When tetragonal Sc$_2$HfPt$_3$SnSb$_2$ [I$\bar{4}$m2] is calculated with r²SCAN+rVV10, the magnetic moment is 0.00 Bohr magnetons per atom. We ran r2SCAN meta-GGA on NiPd4Pt3 [I4/mmm] and found that its magnetic moment is 0.00 Bohr magnetons per atom. When BaTiO2(O2) [Pna21] is calculated with r2SCAN meta-GGA, the magnetic moment is 0.00 Bohr magnetons per atom. We ran r²SCAN+rVV10 on KAc2AsTe2 [P-3m1] and found that its magnetic moment is 0.00 Bohr magnetons per atom. When orthorhombic Ag$_2$Ru$_2$O$_7$ [Imma] is calculated with r2SCAN meta-GGA (remark: the magnetic order is undecided), the magnetic moment is 0.11 Bohr magnetons per atom. We ran r²SCAN+rVV10 on tetragonal CaN$_4$ [I4$_1$/amd] and found that its magnetic moment is 0.00 Bohr magnetons per atom. When Mg12TeS11 [Cmmm] is calculated with r2SCAN meta-GGA, the magnetic moment is 0.00 Bohr magnetons per atom. When tetragonal iron(III) arsenate (FeAsO$_4$) [I$\bar{4}$] is calculated with r²SCAN+U, the magnetic moment is 0.00 Bohr magnetons per atom. We ran r²SCAN+rVV10 on hexagonal BaPdSi [P$\bar{6}$m2] and found that its magnetic moment is 0.12 Bohr magnetons per atom. We ran r²SCAN+U on WO3 [I23] and found that its magnetic moment is 0.00 Bohr magnetons per atom. When GaAl [P4/nmm] is calculated with revTPSS, the magnetic moment is 0.00 Bohr magnetons per atom. We ran r2SCAN meta-GGA on CsTa16C8P4Se8 [No. 187] and found that its magnetic moment is 0.00 Bohr magnetons per atom. When orthorhombic Mg$_2$CdSb$_2$ [Ibca] is calculated with r2SCAN meta-GGA, the magnetic moment is 0.00 Bohr magnetons per atom. We ran r²SCAN+rVV10 on monoclinic Nb$_{22}$Se$_5$S$_6$ [C2/m] and found that its magnetic moment is 0.00 Bohr magnetons per atom. We ran r2SCAN meta-GGA on orthorhombic Bi$_2$Ge$_2$S$_5$ [Pnma] and found that its magnetic moment is 0.00 Bohr magnetons per atom. We ran r2SCAN meta-GGA on trigonal Ta$_3$Pt$_3$WSe$_6$S$_8$ [P312] and found that its magnetic moment is 0.00 Bohr magnetons per atom.